DFT results

r2SCAN run on low-density amorphous InGaZnO4 (5.24 g/cm³), O atom (of a hydroxyl; neighbours In at 2.11 Å (which has 5 O), Zn at 2.17 Å (4 O), Zn at 2.19 Å (4 O); H at 0.973 Å; 0.97 Å from the defect) at interstitial H (charge +1; as a hydroxyl; nearest metals In at 2.6 Å, Zn at 2.7 Å, Zn at 2.7 Å, Zn at 2.7 Å and Ga at 3.3 Å) (remark: such values missed their lab check; a learned potential made the glass) finished: quadrupole coupling C_Q of ¹⁷O = -5.81 MHz, field-gradient asymmetry η = 0.64
LDA on r2SCAN+rVV10 geometries run on Pca2_1 HfO2 (001) slab in vacuum (6 cation layers), polar axis c, 1×2 cell, with 2 × (OH⁻ added on the positive face and H⁺ added on the negative face), doped with 1 Ta for Hf and 1 N for O per 52 Å² cell, dopants in the outermost cation layer at the polarization's negative face (remark: the same calculation in r2SCAN+rVV10 missed its lab check; includes a lasting rearrangement of the host) finished: segregation energy from the film's middle (negative if favorable) = -1.047 eV per Ta
PBEsol ΔSCF on r2SCAN+rVV10 geometries run on bare TiN(100), Cl atom (in ClMoO2; bonded to Mo, and to Ti of the surface) of the adsorbed product of the step MoO2Cl2 → MoO2Cl* + Cl*, coverage 0.86 per nm² (remark: not checked against measurements; the product may have lower forms) finished: core-level Cl 2p3/2 binding-energy shift (relative to Cl bonded to Mo in gaseous MoO2Cl2, after adding the adsorbate-free surface's work function) = -4.17 eV
ωB97X-D3(BJ) run on gaseous BCl3 finished: dipole moment = 0.00 D
rev-vdW-DF2 run on MoCp(CO)2(NO) adsorbed on Mo(110) precovered with 11.4 H per nm², slab cell with a surface area of 1.75 nm² (remark: an adsorbed state may be short-lived) finished: shortest bond from adsorbate Mo to surface Mo = 2.79 Å, shortest bond from adsorbate C to surface Mo = 2.22 Å, shortest bond from adsorbate O to surface Mo = 2.09 Å, shortest bond from adsorbate N to surface Mo = 2.10 Å, longest Mo-C bond length within the adsorbate = 2.35 Å, C-C bond length within the adsorbate = 1.43 Å
r2SCAN run on YAgSn intermetallic (space group P6_3mc, hexagonal), relaxed using the r2SCAN functional finished: mean Fermi velocity = 5.54 ×10⁵ m/s
DD-PBE0 on HSE06 geometries run on beta-silicon nitride, phosphorus–vacancy defect pair (P_Si–v_N), charge +1, spin 1/2, on the N site with 3 Si at a mean 1.74 Å, about C1 symmetry, nucleus: Si with 4 N at 1.73 Å, 5.89 Å from the atom with the most spin (remark: this charge is never the stable one; the isotropic part lacks core polarization) finished: isotropic ²⁹Si hyperfine coupling a = -16.2 MHz, axial ²⁹Si hyperfine coupling b (A∥ = a + 2b) = -1.58 MHz
PBE0-D3(BJ)//ωB97X-D3(BJ) run on gaseous FeCp2, name: bis(cyclopentadienyl)iron (remark: not checked against measurements; the ion is at best metastable) finished: adiabatic electron affinity = 0.01 eV, anion vertical detachment energy = 0.59 eV
ωB97M-V//ωB97X-D3(BJ) run on gaseous SiF2(hfac), name: difluoro(hexafluoroacetylacetonato)silicon (remark: not checked against measurements) finished: adiabatic electron affinity = 2.23 eV
HSE06 run on Rh on Pd's site in free-standing monolayer PdSe2 (pentagonal) (remark: such values missed their lab check) finished: transition level above valence band (0/-1) = 1.56 eV, transition level below conduction band (0/-1) = 0.65 eV, transition level relative to the vacuum level (0/-1) = -4.42 eV
r2SCAN on r2SCAN+rVV10 geometries run on free-standing (001) slab of monoclinic (P21/c) Hf0.5Zr0.5O2 with 6 cation layers, interleaved Hf and Zr atomic planes, adsorbate-free (remark: not checked against measurements) finished: surface energy (mean of both faces) = 1.67 J/m2, energy relative to the bulk monoclinic (P21/c) phase = 462.4 meV per cation, energy of the crystal that it was cut from relative to the bulk monoclinic (P21/c) phase = 0.3 meV per cation, magnitude of the difference between its faces' vacuum levels = 0.10 eV
PBEsol ΔSCF on r2SCAN+rVV10 geometries run on CoSi2(111) without adsorbates, its outer trilayer consisting of one Co plane between two Si planes, surface Si atom (bonded to 3 Co, and to N of the adsorbate; 0.1 Å above the adsorbate-free surface's top heavy atom) beside intact adsorbed ZrCp(NMe2)3, coverage 0.91 × 10¹⁴ cm⁻² (remark: its lab check passed, but had no case like this) finished: core-level Si 2p3/2 binding energy (from the Fermi level, calibrated to one measured line) = 99.55 eV, core-level Si 2p3/2 binding-energy shift (relative to the substrate's own line) = -0.03 eV